Computed values

Calculations on 3-hexyne adsorbed on Si(100)-(2×1), with one OH and one H on each dimer, and every OH on the same side of the row (coverage 0.85 per nm², intact) with RPBE-D3//r2SCAN+rVV10 (remark: not checked against measurements; at best metastable, as a reacted form is lower in r2SCAN+rVV10) yield an energy of adsorption, negative when adsorption is favorable of -0.60 eV. Calculations on Co(CO)$_3$(NO) adsorbed on the hydrogen-terminated Si$_{0.5}$Ge$_{0.5}$(100) surface with a (2×1) dimer reconstruction and a single H on each dimer atom (coverage 0.82 per nm², intact) with HSE06-D3//r2SCAN+rVV10 (remark: not checked against measurements; one random arrangement of the alloy) yield an energy of adsorption, negative when adsorption is favorable of -0.43 eV. With RPBE-D3//r2SCAN+rVV10, we obtain for 1,3-dimethylimidazol-2-ylidene adsorbed on β-Si3N4(0001) with 6.0 F and 6.0 NH per nm² (coverage 0.67 per nm², intact) (remark: not checked against measurements) an energy of adsorption, negative when adsorption is favorable of -0.54 eV. With RPA@PBEsol//r2SCAN+rVV10, we obtain for HCl adsorbed on hydroxylated hexagonal La2O3(0001), with 10.0 OH per nm² (coverage 0.83 per nm², intact) (remark: not checked against measurements; one of several forms of this termination; the surface is metastable, as it has a lower form; at best metastable, as a reacted form is lower in r2SCAN+rVV10) an energy of adsorption, negative when adsorption is favorable of -0.10 eV. With ωB97M-V//r2SCAN+rVV10, we obtain for SF6 adsorbed on amorphous SiO2 with 4.1 OH per nm² (coverage 0.69 per nm², intact) (remark: the same calculation in r2SCAN+rVV10 missed its lab check; one small patch, and a learned potential made the glass; the surface is metastable, as it has a lower form) an energy of adsorption, negative when adsorption is favorable of -0.41 eV. With vdW-DF2, we obtain for the SH adsorption complex on clean Cu(111) (coverage 1.14 per nm², intact) (remark: the same calculation in r2SCAN+rVV10 missed its lab check) an energy of adsorption, negative when adsorption is favorable of -2.15 eV. With r2SCAN+rVV10, we obtain for H$_2$ on the clean wurtzite ZnO(10$\bar{1}$0) surface (coverage 0.75 per nm², intact) an energy of adsorption, negative when adsorption is favorable of -0.21 eV. Calculations on Mo(PF$_3$)$_6$ on Si-terminated hexagonal MoSi$_2$(10$\bar{1}$1) with rev-vdW-DF2 (remark: this method missed its lab check) yield an E$_{ad}$ (negative = bound) of -0.50 eV and a formation energy relative to Mo(s), HF(g), PH$_3$(g) and H$_2$(g) of -11.96 eV. With RPBE//rev-vdW-DF2, we obtain for MoO$_2$Br$_2$ on the (110) surface of molybdenum precovered with 7.1 NH species per nm² (1.12 nm² cell) (remark: the same calculation in rev-vdW-DF2 missed its lab check on clean surfaces; the layer rearranges into a higher form than its reference, and a lower one may exist; the layer has a lower arrangement that the search missed; the search may have missed a lower arrangement of the layer) an E$_{ad}$ (negative = bound) of -2.57 eV. Calculations on TiF$_3$/γ-TiAl(110) (Al-terminated) with rev-vdW-DF2 (remark: this method missed its lab check) yield an E$_{ad}$ (negative = bound) of -2.68 eV and a formation energy w.r.t. Ti(s) + HF(g) + H$_2$(g) of -5.88 eV. Calculations on the HCOOH adsorption complex on clean Rh(111) (coverage 1.01 per nm², intact) with r2SCAN+rVV10 (remark: this method missed its lab check; at best metastable, as a reacted form is lower in r2SCAN+rVV10) yield an energy of adsorption, negative when adsorption is favorable of -0.92 eV. With HSE06-D3//r2SCAN+rVV10, we obtain for HCOOH adsorbed on bare β-Ga2O3(010) (coverage 0.73 per nm², intact) (remark: the surface is metastable, as it has a lower form; at best metastable, as a reacted form is lower in r2SCAN+rVV10; a bond of the surface opens) an energy of adsorption, negative when adsorption is favorable of -2.19 eV. Calculations on Ni(iPr-amd)2 adsorbed on Ni/Si-terminated NiSi(111) (iPr-amd: N,N'-diisopropylacetamidinate) with r2SCAN+rVV10//rev-vdW-DF2 (remark: the same calculation in rev-vdW-DF2 missed its lab check) yield an E$_{ad}$ (negative = bound) of -3.88 eV and a formation energy relative to Ni(s), CH$_4$(g), NH$_3$(g) and H$_2$(g) of 12.96 eV. Calculations on Ru(chd)(CO)3 adsorbed on Ru(10-11) (chd: 1,3-cyclohexadiene) with r2SCAN+rVV10//rev-vdW-DF2 (remark: the same calculation in rev-vdW-DF2 missed its lab check; some starts fell apart, so it may be short-lived) yield an E$_{ad}$ (negative = bound) of -5.22 eV and a formation energy relative to Ru(s), CH$_4$(g), H$_2$O(g) and H$_2$(g) of 8.37 eV. With HSE06-D3//r2SCAN+rVV10, we obtain for octafluorocyclobutane adsorbed on AlN(0001), with NH2 on three in four of the top Al atoms and NH3 on the rest (coverage 1.00 per nm², intact) (remark: not checked against measurements; the slab has an unscreened polarization field) an energy of adsorption, negative when adsorption is favorable of -0.25 eV. Calculations on Hf(NEtMe)4 adsorbed on hydroxylated monoclinic HfO2(-111), with 2.3 terminal OH and 2.3 bridging OH per nm² (coverage 0.76 per nm², intact) with HSE06-D3//r2SCAN+rVV10 (remark: not checked against measurements) yield an energy of adsorption, negative when adsorption is favorable of -2.58 eV.